Relaxed structures from a DFT study of the etch step (*Si)2SiI2 → the surface without it + SiI2(g) (SiI2 leaving; once the site has reacted with 1 HI) on Si(100)-(2×1), with one H on each dimer atom

They can include metastable forms, forms that only their symmetry keeps from distorting, and reference structures, such as a clean host or a free molecule. Many lattices were held, and may come from another functional. Learned potentials proposed many of the starting structures, and made any amorphous part.

A slab (24 H, 2 I and 56 Si atoms), relaxed in r2SCAN+rVV10 with the first 32 atoms held:
82
Lattice="10.8715 0 0 0 10.8715 0 0 0 25" pbc="T T F"
H 0.806 0.806 6.005
H 6.239 0.804 6
H 1.912 1.912 6.005
H 7.35 1.914 6
H 3.524 3.524 6.005
H 8.957 3.522 6
H 4.63 4.63 6.005
H 10.068 4.632 6
H 0.804 6.239 6
H 6.242 6.242 6.005
H 7.348 7.348 6.005
H 1.914 7.35 6
H 3.522 8.957 6
H 8.959 8.959 6.005
H 4.632 10.068 6
H 10.066 10.066 6.005
Si 0 0 6.928
Si 5.436 0 6.928
Si 2.718 2.718 6.928
Si 8.154 2.718 6.928
Si 0 5.436 6.928
Si 5.436 5.436 6.928
Si 2.718 8.154 6.928
Si 8.154 8.154 6.928
Si 4.077 1.359 8.287
Si 9.513 1.359 8.287
Si 1.359 4.077 8.287
Si 6.795 4.077 8.287
Si 4.077 6.795 8.287
Si 9.513 6.795 8.287
Si 1.359 9.513 8.287
Si 6.795 9.513 8.287
Si 8.127 0.027 9.646
Si 0.008 2.735 9.64
Si 5.458 2.694 9.643
Si 8.166 5.422 9.633
Si 0.02 8.133 9.644
Si 5.417 8.146 9.641
Si 2.733 10.861 9.636
Si 2.69 5.463 9.652
Si 4.075 4.075 10.922
Si 9.509 9.513 10.918
Si 1.398 1.384 10.958
Si 9.544 4.106 11.021
Si 6.77 6.754 10.954
Si 4.046 9.48 11.025
Si 6.789 1.364 11.085
Si 1.352 6.803 11.094
Si 0.014 0.008 12.22
Si 8.139 8.139 12.22
Si 2.768 2.756 12.314
Si 5.403 5.38 12.305
Si 8.201 2.781 12.4
Si 5.37 10.823 12.402
Si 10.839 5.464 12.484
Si 2.692 8.18 12.489
Si 9.594 1.335 13.645
Si 6.811 9.426 13.648
Si 4.017 1.358 13.742
Si 1.373 4.014 13.742
Si 6.794 4.133 13.739
Si 4.144 6.761 13.735
Si 9.413 6.905 13.755
Si 1.246 9.606 13.758
H 6.881 1.273 14.273
Si 5.895 2.257 14.822
Si 8.555 10.466 14.807
Si 10.225 8.794 14.917
Si 2.194 0.511 14.977
Si 0.479 2.205 14.957
Si 2.778 5.372 15.045
Si 7.64 5.954 14.975
Si 5.943 7.663 14.956
H 8.182 10.844 16.202
H 6.088 2.071 16.28
H 0.065 2.586 16.339
H 5.558 8.068 16.339
H 2.559 0.138 16.375
H 8.018 5.589 16.37
H 10.367 8.638 16.386
I 1.512 6.777 16.611
I 3.999 4.053 16.75
